Simulation summary

With PBEsol, we obtain for AlB2-type ScB₂ (remark: without LO-TO splitting) a top zone-centre optical mode of 762 cm⁻¹.
With AM05, we obtain for fluorite-type YH₂ (remark: without LO-TO splitting) a top zone-centre optical mode of 1110 cm⁻¹.